First-principles data

LAK on r2SCAN geometries gives an O atom (bonded to 3 In and 1 Zn; 3.39 Å from the defect) at an O vacancy (charge 0; the missing O was bonded to 2 In and 1 Ga; nearest metals In at 1.5 Å, In at 2.0 Å, Ga at 2.1 Å, Ga at 3.2 Å and Zn at 3.4 Å) in amorphous indium gallium zinc oxide with an atomic ratio of In:Ga:Zn = 2:1:2 (remark: such values missed their lab check; a learned potential made the glass) a nuclear quadrupole coupling constant C_Q of ¹⁷O of -1.73 MHz.
r2SCAN gives an O atom (bonded to 3 In and 1 Ga; 2.91 Å from the defect) at interstitial H (charge -1; as H on metal; nearest metals Ga at 1.7 Å, In at 1.9 Å, In at 2.3 Å, Zn at 3.2 Å and Ga at 3.5 Å) in amorphous indium gallium zinc oxide with an atomic ratio of In:Ga:Zn = 3:1:2 (remark: such values missed their lab check; a learned potential made the glass; usually not the lowest form at this charge; the sign means little, as η is near 1) a nuclear quadrupole coupling constant C_Q of ¹⁷O of -2.63 MHz and an electric field gradient asymmetry parameter of 0.94.
HSE06 on r2SCAN geometries gives an O atom (of a hydroxyl; neighbours In at 2.14 Å (which has 5 O), In at 2.25 Å (5 O); H at 0.979 Å; 0.98 Å from the defect) at interstitial H (charge +1; as a hydroxyl; nearest metals In at 2.6 Å, In at 2.6 Å, In at 2.6 Å, Zn at 2.7 Å and Zn at 3.0 Å) in a-InGaZnO₄ (cooling rate 3 K/ps) (remark: such values missed their lab check; a learned potential made the glass) a nuclear quadrupole coupling constant C_Q of ¹⁷O of -5.41 MHz and an electric field gradient asymmetry parameter of 0.51.
LAK on r2SCAN geometries gives an O atom (bonded to 1 In and 2 Ga; 3.78 Å from the defect) at interstitial H (charge +1; as a hydroxyl; nearest metals In at 2.5 Å, Ga at 2.5 Å, Ga at 2.7 Å, Ga at 3.1 Å and Ga at 3.1 Å) in amorphous In-Ga oxide (In:Ga = 1:1) (remark: such values missed their lab check; a learned potential made the glass; includes a lasting rearrangement of the glass) a nuclear quadrupole coupling constant C_Q of ¹⁷O of 4.72 MHz.